Crystal & Space group & Case & Method & Density of states within about 0.4 eV of the Fermi level [states/eV per atom] \\
\hline
Y₆C₃Se₂S & C2/m & at p = 3 GPa & r2SCAN+SOC & 0.070 \\